First-principles data

crystal & case & theory & remark & decadic logarithm of the rate constant for release of the gaseous product from the surface in s⁻¹ at 250 °C \\
\hline
methylated amorphous SiO2 (a model of SiOCH), with 2.8 Si-CH3 and 1.4 OH per nm² & reaction O-H* + Si3H8 → O-SiH(SiH3)2* + H2, 1.45 nm² cell, gas at 10 Pa & transition-state theory on HSE06-D3(BJ)//r2SCAN+rVV10 & not checked against measurements; one patch of a glass that a learned potential made; the slab may have a lower form & 12.6 \\